DFT results

compound & system & method & ZPE(TS) − ZPE(IS) [eV] & zero-point energy correction to the reaction energy, products separated [eV] \\
\hline
(2×1)-reconstructed Si(100) carrying one F on every dimer atom & etch step (*Si)2GeF2 → the surface without it + GeF2(g) (GeF2 leaving; once the site has reacted with 1 F2; Ge in place of the reacting Si atom), 1.18 nm^2 surface supercell & r2SCAN+rVV10 & -0.06 & -0.09 \\